First-principles data

Calculations on ZnInGaSe2Te2 in C2 with HSE yield a conduction-band effective mass of 0.16 mₑ. With r²SCAN, we obtain for ordered Al0.5Ga1.5S3 in Cm (remark: doubtful) a conduction-band effective mass of 0.53 mₑ. With DFT-LDA, we obtain for a two-dimensional structure of Cu2MoSe4 in I-42m (2 ML) a conduction-band effective mass of 0.90 mₑ. With r²SCAN, we obtain for Ca2Ti2SnO8 in C2/m (remark: doubtful) a conduction-band effective mass of 2.21 mₑ. With r²SCAN, we obtain for Ba3RaF8 in Pm-3m a conduction-band effective mass of 0.50 mₑ. Calculations on NaAlSe2 in I-42d with r²SCAN yield a conduction-band effective mass of 0.24 mₑ. With HISS+SOC, we obtain for Sr2Ca2SbBiO in I4mm a conduction-band effective mass of 0.22 mₑ. Calculations on NaGaSe2 in I-42d with GGA-PBEsol yield a conduction-band effective mass of 0.20 mₑ.